Simulation summary

According to AM05, tetragonal Ti₅Ir₃ in #123 has a mean density of states in a window of roughly ±0.2 eV centred on E_F of 0.678 states/eV per atom.
At the DFT (PBEsol) level, cubic NbCo₂Zn in #225 (+1.2% biaxial strain in the (001) plane) (remark: without LO-TO splitting) shows a highest phonon wavenumber at q = 0 (without LO–TO splitting) of 234 cm-1.
According to HISS, hexagonal manganese monogermanide in #191 (remark: doubtful; without LO-TO splitting) has a highest phonon wavenumber at q = 0 (without LO–TO splitting) of 301 cm-1.
According to DFT (PBEsol), rhombohedral InAl₃P₂As₂ in #160 (at 2 GPa) has a mean atomic volume of 22.2 A^3/atom.
According to hybrid DFT (HSE06), tetragonal MgCd₂HgSe₄ in #121 (-2.4% biaxial strain in the (001) plane) (remark: without LO-TO splitting) has a highest phonon wavenumber at q = 0 (without LO–TO splitting) of 292 cm-1.
At the r2SCAN+SOC level, HfCu2 in P6/mmm (+0.75% biaxial strain in the (0001) plane) shows a mean density of states in a window of roughly ±0.2 eV centred on E_F of 0.458 states/eV per atom, an average Fermi velocity of 4.629 10⁵ m/s and an average in-plane stress (tensile positive) of 2.046 GPa.
At the SCAN level, monoclinic K₃Bi₃TeS₂Se₃ in #8 (remark: doubtful: it includes the strain energy of another functional's geometry) shows a formation energy from the elements of -0.80 eV/atom.
According to PET-OMAD-S (machine-learned potential), Ca2AuN in R3m has a K_0 of 59 GPa.
Experiment gives WSe2 (P63/mmc) a formation enthalpy of -185.5 kJ/mol (powder, 298.15 K, fluorine combustion calorimetry). According to PET-OMat-S (machine-learned potential), tetragonal tungsten diselenide in #136 has a formation energy from the elements of -0.07 eV/atom.
At the PET-OMat-S (machine-learned potential) level, Ni2AuCu in Cmmm shows a Hill-averaged shear modulus G_H of 53.94 GPa, a VRH Young's modulus of 146.3 GPa, a ν_H of 0.356, a longitudinal wave velocity of the polycrystalline aggregate of 4.455 km/s, a shear sound speed (polycrystalline) of 2.104 km/s and a Debye temperature from elastic constants of 300.8 K.
At the DFT (PBEsol) level, orthorhombic MnFe₃Ni₂Ge₂ in #69 shows a cell length a of 6.853 angstrom, a unit-cell edge length b of 7.162 angstrom, a c-axis lattice parameter of 7.467 angstrom, a mass density of 8.793 g/cm³ and an average nearest-neighbor distance of 2.478 angstrom.
According to TM, rhombohedral cesium hexafluoroosmate(V) in #166 has a mean atomic volume of 17.6 A^3/atom.
According to DFT (r2SCAN), tetragonal TaMo₂ in #123 has a mean atomic volume of 16.3 A^3/atom.
According to DFT (r2SCAN), monoclinic MgZnCd₂Te₄ in #8 (-1.5% biaxial strain in the (010) plane) has a cell length a of 14.85 angstrom, a unit-cell edge length b of 4.593 angstrom, a c-axis lattice parameter of 7.754 angstrom, a mass density of 5.258 g/cm³, an average nearest-neighbor distance of 2.717 angstrom and a shortest Cd–X distance (X in the first shell) of 2.807 angstrom.
According to DFT (PBEsol), cubic ScCo₂Sn in #225 (+1.5% biaxial strain in the (001) plane) has a lowest zone-centre optic mode frequency (negative when imaginary) of 175.8 cm-1.
At the MACE-MPA-0 (machine-learned potential) level, Ag2Bi2SeTe3 in C2/m (remark: without LO-TO splitting) shows a highest phonon wavenumber at q = 0 (without LO–TO splitting) of 128 cm-1.